formula	system	functional	remark	energy difference from the polar phase [meV per 10-atom cell]
CuInP<sub>2</sub>Se<sub>6</sub> monolayer, CuInP<sub>2</sub>S<sub>6</sub> structure type	ε<sub>xx</sub> = ε<sub>yy</sub> = -2%, non-polar configuration with a and b of the polar phase	HSE06 on r2SCAN+rVV10 geometries	not checked against measurements; rough at this method's coarser settings	39.29
CuLaP<sub>2</sub>Se<sub>6</sub> monolayer, CuInP<sub>2</sub>S<sub>6</sub> structure type	zero-polarization structure, full cell relaxation	r2SCAN+rVV10	not checked against measurements	140.58
AgSbP<sub>2</sub>Se<sub>6</sub> monolayer, CuInP<sub>2</sub>S<sub>6</sub> structure type	antipolar phase with polarization reversed in every other row of cells, on the polar lattice	LDA	not checked against measurements	42.2